A neutral H interstitial in Y8P3S4 (C2/m) (30-atom cell) was studied in r2SCAN+SOC, where its density of states within about 0.4 eV of the Fermi energy equals 0.345 states/eV per atom.
A Pt substitutional on Mn (Pt$_{\mathrm{Mn}}$) in MnCo$_2$Ge (Fm$\bar{3}$m, #225) (on 1 of 8 sublattice sites) was studied in r2SCAN (remark: doubtful: the average over energy may be far from the value at the Fermi level itself, and can even change the other way), where its density of states within about 0.4 eV of the Fermi energy equals 0.364 states/eV per atom and its spin polarization ratio near the Fermi energy equals 49.39 %.
Within rVV10, a Cd substitutional on Cu (Cd$_{\mathrm{Cu}}$) (site 2 of 3) in CoNi$_3$Cu$_4$ (P4mm, #99) (on 1 of 16 sublattice sites) is found to have a density of states within about 0.4 eV of the Fermi energy of 0.881 states/eV per atom, a spin polarization ratio near the Fermi energy of -52.21 %, a net spin magnetisation per cell of 11.78 μ_B and a maximum spin magnetic moment on a single atom of 1.598 μ_B.
Ti$_4$Nb$_4$Mo$_7$Pb (Immm, #71) (two dopants in close proximity) was studied in vdW-DF3-opt1, where its density of states within about 0.4 eV of the Fermi energy equals 0.983 states/eV per atom.
Within r2SCAN, a neutral missing Mg atom (v$_{\mathrm{Mg}}$) (site 4 of 4) in Mg$_7$In$_4$Sn (P$\bar{3}$m1, #164) (48-atom simulation cell) is found to have a density of states within about 0.4 eV of the Fermi energy of 0.345 states/eV per atom.
A Bi substitutional on Te (Bi$_{\mathrm{Te}}$) (site 3 of 4) in TiMo$_3$Te$_8$ (Pmm2, #25) (on 1 of 16 sublattice sites) was studied in rVV10, where its density of states within about 0.4 eV of the Fermi energy equals 0.490 states/eV per atom.
Within SOGGA, a neutral missing Fe atom (v$_{\mathrm{Fe}}$) (site 2 of 4) in Ti$_3$Fe$_8$Pt (P3m1, #156) (36-atom simulation cell) (remark: doubtful) is found to have a density of states within about 0.4 eV of the Fermi energy of 1.099 states/eV per atom, a spin polarization ratio near the Fermi energy of -20.39 %, a net spin magnetisation per cell of 40.21 μ_B and a maximum spin magnetic moment on a single atom of 2.241 μ_B.
Ba$_3$SrPt$_3$ (R$\bar{3}$, #148) was studied in LDA, where its density of states within about 0.4 eV of the Fermi energy equals 0.487 states/eV per atom.
A neutral Mg-on-Si antisite (Mg$_{\mathrm{Si}}$) in Mg$_3$Y$_3$CuSi$_2$ (P$\bar{6}$2m, #189) (27-atom simulation cell) was studied in OFR2, where its density of states within about 0.4 eV of the Fermi energy equals 0.441 states/eV per atom.
A Sn substitutional on Ge (Sn$_{\mathrm{Ge}}$) (site 1 of 2) in La$_8$Ge$_5$Te (I$\bar{4}$, #82) (on 1 of 10 sublattice sites) was studied in optPBE-vdW, where its density of states within about 0.4 eV of the Fermi energy equals 0.769 states/eV per atom.
A Cd substitutional on Au (Cd$_{\mathrm{Au}}$) (site 2 of 3) in La$_2$Au$_4$CuGa$_3$ (P$\bar{4}$m2, #115) (on 1 of 16 sublattice sites) was studied in PBEsol, where its density of states within about 0.4 eV of the Fermi energy equals 0.569 states/eV per atom.
ZrSnS2Te2 (C2/m) was studied in rev-vdW-DF2, where its density of states within about 0.4 eV of the Fermi energy equals 0.271 states/eV per atom.
Within r2SCAN, a neutral missing Ti atom (v$_{\mathrm{Ti}}$) in Zr$_3$Ti$_3$Ge$_2$Si (P31m, #157) (27-atom simulation cell) is found to have a density of states within about 0.4 eV of the Fermi energy of 0.778 states/eV per atom.
AuBi2F12 (P-1) was studied in SCAN+rVV10, where its density of states within about 0.4 eV of the Fermi energy equals 0.175 states/eV per atom.
Cl substituting for O (site 1 of 4) in Ba2Nb5O9 (P4/mmm) (1 in 18) was studied in r2SCAN, where its density of states within about 0.4 eV of the Fermi energy equals 0.216 states/eV per atom.
Within r2SCAN, a Hf substitutional on Mn (Hf$_{\mathrm{Mn}}$) in Heusler Co$_2$MnGa (25% Hf-doped) is found to have a density of states within about 0.4 eV of the Fermi energy of 0.687 states/eV per atom, a spin polarization ratio near the Fermi energy of 10.16 %, a net spin magnetisation per cell of 14.14 μ_B and a maximum spin magnetic moment on a single atom of 3.170 μ_B.